Simulation summary

Within MS-B86bl, neutral Al on the vanadium site in hexagonal AlNV2 (#194) (32-atom supercell, referenced to the pure elements) (remark: doubtful: it includes the strain energy of another functional's geometry) is found to have a formation enthalpy of 1.17 eV.

A neutral N vacancy (site 5 of 8) in Y4Sc3InN8 (R3m) (48-atom cell, from the pure elements) was studied in r²SCAN, where its formation enthalpy equals 3.80 eV.